amorphous In-Ga-Zn oxide (In:Ga:Zn = 2:3:1), O atom (bonded to 2 In and 1 Ga; 3.34 Å from the defect) at interstitial H (charge -1; as H on metal; nearest metals Zn at 1.6 Å, Zn at 1.8 Å, In at 2.6 Å, Ga at 3.1 Å and Ga at 3.4 Å) | DFT-r2SCAN (remark: not checked against measurements; a learned potential made the glass; usually not the lowest form at this charge; includes a lasting rearrangement of the glass; without the cell's charged background, about 0.2 eV higher per unit of positive charge; with the core hole its sign may differ) | O 1s binding energy shift without final-state effects, relative to the O average in the defect-free film -0.23 eV | O 1s BE shift (initial state only, same atom, defective minus pristine) 0.16 eV
β-Si$_{3}$N$_{4}$(0001) surface with 6.0 NH$_{2}$/nm² and 6.0 NH/nm², reaction N-WF3(NH2)2* + NH3 → N-WF2(NH2)3* + HF (co-reactant's ligand exchange; following N-H* + WF6 → N-WF5* + HF and then N-WF5* + NH3 → N-WF4(NH2)* + HF and then N-WF4(NH2)* + NH3 → N-WF3(NH2)2* + HF; the grafted W is bonded to one N of the surface; one surface proton has also moved), computational cell spanning 1.50 nm^2 | rev-vdW-DF2//r2SCAN+rVV10 (remark: not checked against measurements; includes a rearrangement of the surface; other bonds change too) | adsorption energy E$_{ads}$ of the reactant (negative = exothermic) -0.54 eV